First-principles data

Crystal  Symmetry  System  Functional  Result
PbLa2O4  Fd-3m  -  DFT-PBEsol  calculated direct band gap 3.023 eV
Ba4Mg3Zn  P4/mmm  biaxial ε∥ = -1.2%, (001) plane  r²SCAN+SOC  atomic volume 39.3 Å³ per atom
Ag2Al  C2/c  -  DFT-r2SCAN  formation enthalpy -0.05 eV/atom
MnPd5As  P4/mmm  120° spin-spiral state  DFT-PBEsol  average nearest-neighbor distance 2.554 angstrom
Ca2VO3  Immm  -  DFT-r2SCAN  atomic volume 12.4 Å³ per atom
Zr3NbGa2C2  P3m1  -  DFT-PBEsol  atomic volume 15.9 Å³ per atom
Fe2Co7Pt3  Cm  -  DFT-HSE06  electronic density of states near the Fermi level (within about 0.4 eV) 0.315 states/eV per atom; spin polarization around the Fermi energy -32.21 %; largest on-site spin moment 3.396 μB
MnAgTl2Te4  I-42m  -  DFT-r2SCAN  transverse elastic wave velocity in the polycrystal 1.153 km/s; elastic Debye temperature θD 117.5 K